Computed values

1. rhombohedral ferrous chloride in R3̄m, ultrathin sheet, 4 monolayers: rev-vdW-DF2 mean density of states in a window of roughly ±0.2 eV centred on E_F 0.804 states/eV per atom, spin polarization near the Fermi level -100 %, largest local spin magnetic moment μ_spin 3.498 Bohr magnetons
2. Li2GaAlO4 in C2/m, (010) surface, 5.8 Å film: DFT-PBE γ_surf 1.53 J/m²
3. trigonal magnesium germanium nitride in P3m1, (112̄0) slab, 8.1 Å thick: PBE+D3 ionization energy 4.93 eV
4. tetragonal HfZr₂N₃ in I4/mmm, (001) slab, 6.9 Å thick: DFT-PBE mean nearest-neighbour (NN) spacing 2.226 angstrom, slab thickness d between the centres of the outermost atoms 4.706 angstrom, minimum atomic pair distance r_min 2.159 angstrom
5. monoclinic GeSnO₄ in P2₁: DFT-PBE volumetric mass density 4.120 g cm⁻³, mean nearest-neighbour (NN) spacing 1.837 angstrom, c-axis lattice parameter 7.987 angstrom, angle β between the conventional lattice vectors a and c 90.14 °, average bond length from Sn to its 4 closest atoms 1.978 angstrom
6. cubic Rh₂As in Fm3̄m, Sb_As, with 12.5% antimony: DFT-r2SCAN a-axis lattice constant 5.735 angstrom, mean dopant–neighbour distance over the 8 closest atoms 2.565 angstrom, relative change in volume per atom 2.084 %
7. VCr in Pm-3m, Pt substituting for Cr, 1 in 16: DFT-PBEsol mean density of states in a window of roughly ±0.4 eV centred on E_F 0.777 states/eV per atom
8. rhombohedral BeGeAs₂ in R3m: DFT-PBEsol a-axis lattice constant 3.828 angstrom, c-axis lattice parameter 18.66 angstrom, volumetric mass density 4.872 g cm⁻³, mean nearest-neighbour (NN) spacing 2.298 angstrom, minimum atomic pair distance r_min 2.249 angstrom